First-principles data

## HgGaAlTeS2Se in P1
GGA-PBEsol results
remark: doubtful
⟨ε∞⟩: 8.107
directionally averaged long-wavelength refractive index: 2.847

## tetragonal Cs2Rb2OI2 in I4/mmm
r²SCAN+D3(BJ)-ATM results
⟨ε∞⟩: 2.860
directionally averaged long-wavelength refractive index: 1.691

## Cs3KPt2H4 in P-4m2
GGA-PBEsol results
⟨ε∞⟩: 3.666
directionally averaged long-wavelength refractive index: 1.915
lowest ω_opt(Γ) (< 0 if imaginary): 10.43 cm⁻¹

## orthorhombic CsAuTe in Cmcm
GGA-PBEsol results
⟨ε∞⟩: 5.084
directionally averaged long-wavelength refractive index: 2.255

## trigonal YAlPAs in P3m1
EV93 results
⟨ε∞⟩: 8.117
directionally averaged long-wavelength refractive index: 2.849

## tetragonal Cd5S3Se2 in I-4m2
GGA-PBEsol results
remark: doubtful
⟨ε∞⟩: 7.123
directionally averaged long-wavelength refractive index: 2.669

## trigonal Mg2Cd4S3Se3 in P3m1, +2% (0001) biaxial strain
r²SCAN+D3(BJ)-ATM results
⟨ε∞⟩: 5.199
directionally averaged long-wavelength refractive index: 2.280

## trigonal B6Sb5P in P31m, sheared by +1.5% between the [11-20] and [0001] axes
GGA-PBEsol results
remark: doubtful
⟨ε∞⟩: 11.21
directionally averaged long-wavelength refractive index: 3.348